| compound | space group | case | theory | remark | result |
|---|---|---|---|---|---|
| polar orthorhombic hafnium dioxide | Pca21, #29 | H interstitial, net spin 0 μB at charge +1 and 1 μB at charge 0 | r²SCAN | one charge is never the lowest (negative U); from an extrapolated curve; such barriers missed their lab check, and real ones can be far lower | classical capture barrier from the configuration-coordinate curves (electron capture at charge +1) 0.19 eV; Marcus capture barrier (electron capture at charge +1) 0.22 eV; classical capture barrier from the configuration-coordinate curves (hole capture at charge 0) 1.11 eV; Marcus capture barrier (hole capture at charge 0) 1.67 eV |
| diamond cubic Si | Fd-3m | Cl on Si's site, net spin 1 μB at charge +2 and 0 μB at charge +1 | HSE06 | the spin is unsure; may be a broken-symmetry spin state; such barriers missed their lab check, and real ones can be far lower | classical capture barrier from the configuration-coordinate curves (hole capture at charge +1) 0.02 eV; Marcus capture barrier (hole capture at charge +1) 0.02 eV |